DFT results

crystal  space group  method  energy above the ground-state hull [meV/atom]  E_coh per atom [eV per atom]  density ρ [g/cm³]  experiment
NaGaO2  Pbca  r²SCAN  8  4.45  4.00  NaGaO2 (β-NaFeO2 type, Pna21): density = 3.91 g/cm³